{"compound": "CsTiI3", "space_group": "Pm-3m", "method": "PBEsol", "calculated band gap [eV]": 0.00}